First-principles data

Compound & Case & Theory & Remark & Result \\
\hline
W(110) (clean surface) & tetrakis(ethylmethylamido)hafnium adsorbed on a full inhibitor layer of acetylacetone (enol) (bound by Hacac → C5H7O2* + ½ H2; 2.7 per nm²), less one molecule per cell,, 1.48 nm² surface unit cell & transition-state theory on rev-vdW-DF2//r²SCAN+rVV10 & not checked against measurements; with estimated vibrations & Arrhenius activation energy for molecular desorption (250 °C) 0.80 eV; base-10 logarithm of the rate constant for desorption of the intact molecule in s⁻¹ at 150 °C 10.9; base-10 logarithm of the rate constant for desorption of the intact molecule in s⁻¹ at 250 °C 12.7 \\
amorphous indium gallium zinc oxide with an atomic ratio of In:Ga:Zn = 4:2:3 & O atom (neighbours In at 2.11 Å (which has 5 O), In at 2.11 Å (6 O), In at 2.14 Å (4 O); 2.98 Å from the defect) at an O vacancy (charge +1; the missing O was bonded to 3 In; nearest metals In at 1.9 Å, In at 2.2 Å, In at 2.3 Å, Ga at 3.0 Å and Zn at 3.1 Å) & r2SCAN meta-GGA & a learned potential made the glass; it may ionize in a larger cell; this form is never the stable one in HSE06 & spin-up minus spin-down s-electron count in the atomic PAW sphere 0.006 electrons; α minus β p-electron population in the atom's PAW sphere 0.049 electrons \\
α-cristobalite SiO$_2$(101) slab with single (Q3) silanols at a coverage of 4.9 nm⁻² & Cl atom (bonded to Zn; accepting an H bond from O; one of 2 alike) of intact adsorbed ZnCl2, surface concentration Γ = 0.61 nm⁻² & r²SCAN+rVV10 & - & r(Cl-Zn) 2.16 Å; H···acceptor distance of the hydrogen bond accepted from O 2.14 Å; vertical position with respect to the top non-H surface atom prior to adsorption 1.7 Å \\
β-silicon nitride & Be$_{Si}$ & HSE06 hybrid DFT & a further charge may be stable & highest stable defect charge state 0.00 e; lowest stable charge state -2 e \\
interstitial O at the 180° domain wall on (010) in polar orthorhombic (Pca21) HfO2 & tetragonal mode in antiphase across the wall, in-register polar layers (Pbca-like), -2 charge state, defect position (0, 0, 0.5) in nonpolar parent cell units, one defect every 53 Å² of wall, wall motion via oxygen crossing the cation layer & r²SCAN+rVV10 & not checked against measurements & activation energy for motion of an equal area of pristine domain wall 0.826 eV \\
amorphous InZnO_x (In/Zn = 1/2) & Zn atom (bonded to 4 O; 3.77 Å from the defect) at an O vacancy holding two H (charge 0; as two H on metals; the missing O was bonded to 4 In; nearest metals In at 2.3 Å, In at 2.6 Å, In at 2.6 Å, In at 2.8 Å and Zn at 3.0 Å) & HSE06 on r²SCAN geometries & such values missed their lab check; a learned potential made the glass & ⁶⁷Zn quadrupolar coupling constant C_Q -13.1 MHz \\
tetragonal BaTiO$_3$(001) film (space group P4mm) between two short-circuited SrO-terminated SrRuO$_3$(001) electrodes & 17 cation layers, TiO$_2$-terminated, -3% biaxial strain, cubic perovskite SrRuO$_3$ strained to match the film, abrupt interfaces, single domain & TASK on r²SCAN+rVV10 geometries & not checked against measurements; sensitive to spin; carriers spilled into the film in r2SCAN+rVV10, so barriers and fields reflect a pinned band edge, not the interface & normal component of the electric field within the film (negative if directed against the polarisation) -4.8 MV/cm \\
reaction Ti(N(CH3)2)* → Ti* + N(CH3)2* on Si-terminated C49-TiSi2(021) (axes a < c < b) & - & rev-vdW-DF2 & - & stretched Ti-N bond length in the TS geometry (bond breaking) 2.95 Å; absolute value of the transition-state imaginary frequency, frozen slab 115 cm-1; net atomic Bader charges summed over the adsorbate in the transition state 0.20 e; ZPE correction to E$_a$,fwd -0.01 eV \\
interstitial H in a-InGaZnO$_4$ cooled at a rate of 3 K ps⁻¹ & in charge state +1, bonded as H–O(Zn)2(In) with O–Zn 2.05, 2.08 Å and O–In 2.34 Å, next O 2.37 Å from H & r2SCAN meta-GGA & a learned potential made the glass; this method's wavenumbers just missed their lab check & harmonic O–H bond-stretching wavenumber 3633 cm-1; d(O–H) 0.973 Å; QTAIM charge of H 0.58 e \\
amorphous In-Ga-Zn oxide (In:Ga:Zn = 1:1:2) & In atom (bonded to 6 O at 2.15 to 2.54 Å), defect-free, quenched sample 6 & LAK on r²SCAN geometries & such values missed their lab check, which had only other elements; a learned potential made the glass & indium-115 quadrupolar coupling C_Q 190 MHz \\
Mg-substituted m-phase Hf$_{0.5}$Zr$_{0.5}$O$_2$ (P21/c) with a Mg cation fraction of 6.25% and a compensating O-vacancy fraction of 3.12% & lattice-matched to the polar phase's (001) plane under +2% biaxial strain, own minimum-energy orientation, cation disorder from a single Hf$_{15}$Zr$_{15}$Mg$_2$O$_{62}$ SQS & r²SCAN+rVV10 & - & theoretical density 7.622 g/cm³; effective polar phonon frequency 347 cm-1 \\
amorphous indium gallium zinc oxide with an atomic ratio of In:Ga:Zn = 1:2:1 & O atom (bonded to 2 Ga and 1 Zn; to 1 Ga and 2 Zn without the defect; 2.53 Å from the defect) at interstitial H (charge -1; as H on metal; nearest metals Zn at 1.6 Å, In at 2.2 Å, Ga at 2.2 Å, Ga at 3.3 Å and Zn at 3.6 Å) & HSE06 on r²SCAN geometries & such values missed their lab check; a learned potential made the glass; usually not the lowest form at this charge; includes a lasting rearrangement of the glass & ¹⁷O QCC (C_Q) 5.38 MHz \\